{"formula": "perovskite TlCrO3", "xc": "r2SCAN", "net magnetization [Bohr magnetons per atom]": 0.00}
{"formula": "RbRh2Bi2", "sg": "I4/mmm, #139", "xc": "r2SCAN+rVV10", "average volume per atom [Å³/atom]": 27.0}
{"formula": "TlOCl", "sg": "Pmmn, #59", "xc": "HSE06+D3", "computed Eg [eV]": 1.95}
{"formula": "CaPtSi", "sg": "Pnma", "xc": "r2SCAN", "width of the photon-energy interval showing hyperbolic behaviour [eV]": 0.00, "CIE 1976 a,b chroma": 17, "CIE L*": 76, "redness (a*)": 1, "colour coordinate b*": 17, "smallest principal plasma frequency ħω_p [eV]": 3.46}
{"formula": "PbCuScS3", "sg": "Cmcm, #63", "xc": "r2SCAN+rVV10", "net magnetization [Bohr magnetons per atom]": 0.00}
{"formula": "BiMgO(BO3)", "sg": "Pnma, #62", "xc": "HSE06, on the structure from r2SCAN+rVV10, of the electrons alone, at long wavelengths", "HSE06 refractive index": 1.897, "optical birefringence from the HSE06 hybrid functional": 0.143}
{"formula": "BaIn4P4", "sg": "P-3m1, #164", "case": "temperature: 300", "xc": "Boltzmann equation in PET-MAD, on a structure that the potential relaxed and DFT didn't", "isotropic average of the lattice thermal conductivity κl at 300 K from MLP-based BTE calculations [W/m·K]": 11.17, "κL along the highest-κL direction (BTE, MLIP, 300 K) [W/m·K]": 12.97, "phonon thermal conductivity κph in the direction where it is lowest, from the Boltzmann equation with an ML potential at 300 K [W/m·K]": 7.57, "max/min LTC anisotropy at 300 K (MLIP-BTE)": 1.71, "isotopically pure mean κL at 300 K (MLIP, BTE) [W/m·K]": 11.25, "average phonon linewidth as a percentage of frequency at 300 K from a BTE calculation with a machine learning potential (MLP) [%]": 0.9}
{"formula": "α-ZrNI", "sg": "Pmmn", "xc": "r2SCAN+D4", "E_f [eV/atom]": -1.68}
{"formula": "Li2La2Ge3", "sg": "Cmcm, #63", "case": "wavelength: 633, thickness: 10", "xc": "r2SCAN+rVV10", "CIE 1976 a,b chroma": 2, "fraction of incident solar radiation absorbed by a flat surface [%]": 54, "luminous transmittance T_lum at a film thickness of 10 nm [%]": 25, "width of the photon-energy interval showing hyperbolic behaviour [eV]": 0.00}
{"formula": "C15 YPt2", "xc": "linear response in PBEsol", "λ": 0.58}
{"formula": "Th2Zr3B10", "sg": "P6/mmm, #191", "xc": "r2SCAN", "net magnetization [Bohr magnetons per atom]": 0.00}
{"formula": "BaMn2Bi2", "sg": "P-3m1, #164", "xc": "r2SCAN, averaged at 300 K", "mean hole effective mass mh* [m_e]": 0.41}